DFT results

According to r²SCAN+rVV10, trigonal ordered GeS1.5Te0.5 [P3m1] has a volume per atom of 21.8 A^3/atom.
According to HSE06+D3, hexagonal N [P6_3/mmc] (+3% uniaxial strain along [11-20]) (remark: doubtful: two programs disagree under rev-vdW-DF2) has a volume per atom of 21.9 A^3/atom.
According to PET-MAD-S 1.6 (machine-learned potential), tetragonal Ti2VAu [P4_2/mmc] has a heat of formation of -0.25 eV/atom.
According to rev-vdW-DF2, monoclinic AgAu2Cu2 [C2/m] (remark: doubtful: it includes the strain energy of another functional's geometry) has a formation energy referenced to the C2/m phases of Au3Cu2 and Ag3Cu2 of -25.70 meV atom⁻¹.
At the DFT-PBEsol level, rhombohedral Mg2Pt3As [R-3m] shows a lowest optical phonon frequency at Γ (imaginary shown as negative) of -48.52 1/cm.
According to DFT-r2SCAN, orthorhombic SrEuIr4Ge4 [Cmmm] has a bulk modulus K of 114 GPa.
According to DFT (LDA), trigonal Sn3S5Te [P31m] (remark: doubtful: it includes the strain energy of another functional's geometry) has a heat of formation of -0.45 eV/atom.
At the DFT-HSE06 level, hexagonal Ti6CoSe2 [P-62m] (remark: doubtful: it includes the strain energy of another functional's geometry) shows a heat of formation of -0.67 eV/atom.
At the DFT-PBEsol level, rhombohedral SrNi2Al [R-3m] shows a Debye characteristic temperature from elastic data of 314.3 K.
At the DFT-PBEsol level, LaEr2Al [P4/mmm] (on the lattice of LaEr2In) shows a mean nearest-neighbour distance of 3.249 Å and an average nearest-neighbor distance at the 12-coordinate Al site of 3.286 Å.
According to DFT-r2SCAN, tetragonal ordered Mg0.5Cd0.5S [P4/mmm] (remark: without LO-TO splitting) has a top zone-centre optical mode of 280 1/cm.
At the SevenNet-l3i5 (machine-learned potential) level, cubic ZrIrCuAl [F-43m] (remark: without LO-TO splitting) shows a top zone-centre optical mode of 244 1/cm.
According to HLE16, rhombohedral AuGeAs [R3m] (on the lattice of AuSiAs) (remark: doubtful) has an average high-frequency dielectric constant of 9.920 and an orientationally averaged refractive index in the long-wavelength limit of 3.150.
At the DFT-HSE06 level, monoclinic SrSn2TeS2 [C2] (remark: doubtful: it includes the strain energy of another functional's geometry) shows a formation energy referenced to the Immm phases of SrSn2Te3 and SrSn2S3 of 41.60 meV atom⁻¹.
At the rMS-RPBEl level, tetragonal KBaSeBr [P4/mmm] shows a calculated Eg (direct) of 2.820 eV.
According to OFR2, InAsSnS [R3m] has a N(E) within ~0.2 eV of EF of 0.147 states/eV per atom.